hexagonal ordered Hf0.25Zr0.75C (space group P-6m2, no. 187) was studied in DFT-r2SCAN, where its elongation of the Wulff shape equals 1.35, its flatness of the equilibrium crystal shape equals 1, its area fraction of the dominant facet family in the Wulff shape equals 52 %, its Wulff-averaged surface energy equals 2.44 J/m², its ΔEf (5 nm particle) equals -0.621 eV/atom and its ECS sphericity equals 0.93.
Within DFT-r2SCAN, monoclinic Ra4TiO6 (space group C2/m, no. 12) is found to have an elongation of the Wulff shape of 1.08, a flatness of the equilibrium crystal shape of 1.63, an area fraction of the dominant facet family in the Wulff shape of 48 %, a Wulff-averaged surface energy of 0.47 J/m², a ΔEf (5 nm particle) of -2.830 eV/atom and an ECS sphericity of 0.81.
tetragonal KMn5Ge3 (space group P4/nmm, no. 129) was studied in DFT-r2SCAN, where its elongation of the Wulff shape equals 1, its flatness of the equilibrium crystal shape equals 2.25, its area fraction of the dominant facet family in the Wulff shape equals 54 %, its Wulff-averaged surface energy equals 0.62 J/m², its ΔEf (5 nm particle) equals -0.007 eV/atom and its ECS sphericity equals 0.82.
orthorhombic Ti3B4 (space group Immm, no. 71) was studied in DFT-r2SCAN, where its elongation of the Wulff shape equals 1.01, its flatness of the equilibrium crystal shape equals 1.28, its Wulff-averaged surface energy equals 2.91 J/m², its ΔEf (5 nm particle) equals -0.761 eV/atom and its ECS sphericity equals 0.91.
Within r2SCAN+rVV10, orthorhombic Cs2K2MgIn2As4 (space group Pban, no. 50) is found to have an elongation of the Wulff shape of 1.31, a flatness of the equilibrium crystal shape of 1.98, an area fraction of the dominant facet family in the Wulff shape of 55 %, a Wulff-averaged surface energy of 0.27 J/m², a ΔEf (5 nm particle) of -0.570 eV/atom and an ECS sphericity of 0.76.
trigonal Cu3NiTe8 (space group P-3m1, no. 164) was studied in r2SCAN+rVV10, where its elongation of the Wulff shape equals 1.
Within r2SCAN+rVV10, orthorhombic CsCuTiSeS2 (space group Cmcm, no. 63) is found to have an elongation of the Wulff shape of 1.12 and an ECS sphericity of 0.92.
CsSc2W6Si6N18 (space group C2/m) was studied in DFT-r2SCAN, where its elongation of the Wulff shape equals 1.04, its flatness of the equilibrium crystal shape equals 18.94 and its ECS sphericity equals 0.30.